Computed values

When an In monovacancy paired with a Se-on-P substitution in zinc-blende InP (charge -1, spin 1/2, about Cs symmetry, nucleus: In with 4 P at 2.53 to 2.60 Å, 6.39 Å from the atom with the most spin, mean of 2 alike) is calculated with hybrid DFT (HSE06), the atomic spin population (Voronoi partitioning) is 0.006 electrons, the PAW-sphere s spin population of the atom is 0.001 electrons, the spin-up minus spin-down p occupation in the atom's PAW sphere is 0.005 electrons and the d-orbital spin population in the atom's PAW sphere is 0.001 electrons.
We ran PBE0-D3(BJ)/SMD//B3LYP-D4 with no outer waters on the aqueous conversion of [Ce(C6H6NO6)(H2O)5] (distorted capped square antiprismatic, doublet, ligand bound by 1 amine N and 3 carboxyl O) to [Ce(C6H6NO6)(H2O)4] (dodecahedral, doublet, ligand bound by 1 amine N and 3 carboxyl O) (balanced by liquid water; ligand, in any protonation state: nitrilotriacetate) (remark: not checked against measurements) and found that its standard ΔG at 25 °C is -6.7 kJ/mol.
When 1,5-cyclooctadiene on the Rh(100) surface (cod: 1,5-cyclooctadiene) is calculated with detailed balance with unit sticking on rev-vdW-DF2 (remark: this method missed its lab check on binding energies), the log10(kd/s⁻¹) for desorption at 200 °C is -7.3, the log10(kd/s⁻¹) for desorption at 300 °C is -2.9 and the log10(kd/s⁻¹) for desorption at 400 °C is 0.2.
When cubic zinc-blende Zn0.67Mg0.33O with Zr substituted on 4.17% of the cation sites and 4.17% of the cation sites left vacant for charge compensation (stress-free, one quasi-random Zn28Mg16Zr2O48 cell) is calculated with r²SCAN+rVV10 (remark: not checked against measurements), the energy relative to the wurtzite phase is 35.5 meV per formula unit.